At the GGA-PBEsol level, a neutral Ga-on-As antisite (site 3 of 6) in InGa2As3 (Pm) (24-atom cell, from the pure elements) (remark: doubtful) shows a formation energy E_f of 1.41 eV.

According to AM05, a (110)-oriented PtBa₂H₆ surface (#64) (5.4 Å film) has a theoretical bandgap of 2.25 eV.

At the r²SCAN level, a Pb_Bi center in α-BiLi (1 in 16) shows a doped-site bond distance d_avg, averaged over the 12 nearest neighbours of 3.260 Å and a relative change in volume per atom of -0.109 %.

At the PET-OMat-S (machine-learned potential) level, Y₂CaTe₂Se₂ (#10) shows a polycrystalline shear wave velocity of 2.226 km s⁻¹ and an elastic-constant Debye temperature T_D of 231.2 K.

At the GGA-PBEsol level, the (11-20) surface of In2NSb (R3m) (5.8 Å film) shows an average nearest-neighbour interatomic distance of 2.309 Å, a film thickness (nucleus to nucleus) of 5.066 Å and a closest atom–atom distance of 2.092 Å.

At the PBEsol+D3(BJ) level, the (110) surface of LaSO (Cmce) (5.4 Å film) shows a valence band maximum below the vacuum level of 3.87 eV.

At the GGA-PBEsol level, LiAgF2 (P63/mmc) shows an a-axis lattice constant of 2.939 Å, a lattice parameter c of 11.49 Å, a density of 5.902 g/cm^3, an average nearest-neighbour interatomic distance of 2.130 Å and a closest atom–atom distance of 2.020 Å.

According to GGA-PBEsol, a (001)-oriented Sn₄Ni₃ surface (#12) (5.0 Å film) has an average nearest-neighbour interatomic distance of 2.529 Å, a film thickness (nucleus to nucleus) of 2.965 Å and a closest atom–atom distance of 2.510 Å.

According to vdW-DF-cx, a (112̄0) thin film of Ta₂AsP (about 10 Å thick, with Bi for the outermost As) (remark: doubtful: the gap is so narrow that the bands may be crossed or inverted) has a theoretical direct band gap of 0.072 eV.

According to HSE06@PBE, an In_Pb center (5-fold site) in Pb₂SO₅ (#12) (25% In) has a theoretical maximum bandgap in the neighbourhood of the Fermi energy of 1.217 eV, a theoretical E_gap (HOMO-LUMO) of 1.177 eV, a net spin magnetisation per cell of 1 μB and a largest local spin magnetic moment μ_spin of 0.285 μB.

At the PW91 level, a sheet of Sn2SiGeSe8 shows an electron affinity (EA) of 5.64 eV.

According to rSCAN, an Al_Cr center in a sheet of GeCrTe₃ (1 in 6) has a net spin magnetisation per cell of 15 μB and a largest local spin magnetic moment μ_spin of 3.239 μB.

At the GGA-PBE level, a (112̄0)-oriented GaInPSb surface (#160) (4.3 Å film) shows a valence band maximum below the vacuum level of 5.21 eV.

At the PBE+D3(BJ) level, a sheet of Sb2Se2Te (R-3m) (2 layers) shows a cleavage energy E_cl of 0.43 J/m².

At the HSE06+D3(BJ)-ATM level, a (101̄0) thin film of VSc₂N₃ (about 8 Å thick ({211} on the underlying cubic axes)) shows a theoretical bandgap of 0.00 eV.

According to GGA-PBE, a Vac_Zr⁰ center in ZrHf (#187) (36-atom cell) has a density of electronic states g(E) within roughly 0.4 eV on either side of the Fermi level of 1.026 states/eV per atom.